hexagonal La₂O₃ (space group P3̄m1), Ge-on-La substitution paired with a N-on-O substitution by r2SCAN meta-GGA (remark: Ge_La–N_O(+5) may not be converged) -> transition level (5+/3+) above E_v 0.69 eV
hexagonal Zr₅Al₄ (101̄1) (space group P6₃/mcm), a half layer of ZrAl termination above Zr by r2SCAN meta-GGA -> mean tensile surface stress (τ_11 + τ_22)/2 1.6 N/m
BaIr2B2 (space group I4/mmm), (103) surface, ending in Ir over B by r2SCAN meta-GGA -> mean tensile surface stress (τ_11 + τ_22)/2 -0.7 N/m
C7H14ClN10NdO6 (space group P-1), H vacancy, site 2i at 0.48 0.34 0.74 by DD-RSH-CAM (remark: 4f levels left out) -> donor level (+/0) above E_v 0.12 eV, donor level (+/0) below E_c 7.36 eV, acceptor level (0/-) above E_v 3.38 eV, acceptor level (0/-) below E_c 4.10 eV
monoclinic C₈H₈Cu₂N₈ (space group P2₁/c), Si-on-N substitution, on the 4e position, fractional coordinates 0.32, 0.04, 0.6 by r²SCAN+rVV10 with HSE06 band edges -> unpaired-spin count for q = +1 0.00, unpaired-spin count for q = 0 1, unpaired-spin count for q = -1 0.00
hafnon (HfSiO₄), H in an interstitial position paired with H in an interstitial position by HSE06 hybrid DFT -> metastable double donor level (2+/+) above E_v 5.97 eV, metastable double donor level (2+/+) below E_c 1.27 eV, metastable donor level (+/0) above E_v 1.73 eV, metastable donor level (+/0) below E_c 5.51 eV, metastable acceptor level (0/-) above E_v 7.19 eV, metastable acceptor level (0/-) below E_c 0.05 eV
orthorhombic Ca₂BiO₂(AsO₄) (space group Cmc2₁), N-on-O substitution, Wyckoff position 4a (0, 0.18, 0.76) by HSE06 hybrid DFT -> donor level (+/0) above E_v 0.53 eV, donor level (+/0) below E_c 4.00 eV, acceptor level (0/-) above E_v 1.51 eV, acceptor level (0/-) below E_c 3.02 eV
orthorhombic Sc₂Ge₃ (011) (space group Immm), a half layer of Ge termination above Sc by r2SCAN meta-GGA -> mean tensile surface stress (τ_11 + τ_22)/2 0.9 N/m